Simulation summary

When tetragonal TiPd5Sb in No. 123 is calculated with HSE06, the cell volume per atom is 16.6 Å^3/atom.

When Ti3Nb2Zn in Cmmm (on the lattice of Ti3Mo2Zn) is calculated with GGA-PBEsol, the density of electronic states g(E) within roughly 0.2 eV on either side of the Fermi level is 1.217 states/eV per atom, the directionally averaged bare plasma frequency is 4.851 eV and the directionally averaged resistivity–mean free path product is 7.581 10⁻¹⁶ Ω m².

We ran r²SCAN on monoclinic CsRbKAt3 in No. 12 and found that its cell volume per atom is 54.9 Å^3/atom.

When orthorhombic Al4CO4 in No. 36 ((001)-plane biaxial strain: +1%) is calculated with GGA-PBEsol, the strain energy is 1.836 meV/atom and the direction-averaged in-plane stress σ_ip (positive for tension) is 2.344 GPa.

When NiAs-type TiAs in No. 194 is calculated with r²SCAN, the phonon resistivity ρ_ph perpendicular to c at T = 300 K is 48.80 uOhm cm, the phonon-limited resistivity along the c axis at 300 K is 21.35 uOhm cm, the e-ph coupling constant is 0.337 and the electronic mean free path ℓ at 300 K is 4.069 nm.

When CsBe4As3 in P4/mmm is calculated with r²SCAN (remark: without LO-TO splitting), the top zone-centre optical mode is 555 1/cm.

We ran r2SCAN+rVV10 on trigonal TiSeTe in No. 164 (cell parameters taken from HfSeTe) (remark: doubtful) and found that its density of electronic states g(E) within roughly 0.2 eV on either side of the Fermi level is 0.444 states/eV per atom.

When orthorhombic NbMo3 in No. 71 is calculated with HSE06, the lowest Γ-point phonon frequency excluding acoustic modes (imaginary reported as negative) is 183.4 1/cm.

We ran SevenNet-0 (machine-learned potential) on orthorhombic WNi2 in No. 71 and found that its B_0 is 280 GPa.

When rhombohedral PbS2 in No. 166 is calculated with r2SCAN+D3(BJ) (remark: doubtful: it relaxed to a cell whose proportions differ from the given one's by over 8%; without LO-TO splitting), the top zone-centre optical mode is 284 1/cm.

When monoclinic IrCuAl4 in No. 12 is calculated with optB88-vdW, the heat of formation is -0.38 eV per atom.

We ran HSE06 on LaAgCdAs2 in P3m1 and found that its CBM effective mass is 0.14 m0.

When orthorhombic LaRhNi in No. 74 is calculated with GGA-PBEsol (remark: without LO-TO splitting), the top zone-centre optical mode is 251 1/cm.

We ran HSE12s on cubic ScCuIn in No. 216 and found that its lowest Γ-point phonon frequency excluding acoustic modes (imaginary reported as negative) is 155.5 1/cm.

We ran GGA-PBEsol on monoclinic RbK2NaBr4 in No. 10 and found that its lowest Γ-point phonon frequency excluding acoustic modes (imaginary reported as negative) is 38.09 1/cm, its average ε_∞ is 2.684 and its n_∞ (orientational average) is 1.638.

When monoclinic AlGaS2Te in No. 9 is calculated with MS1, the cell volume per atom is 26.5 Å^3/atom.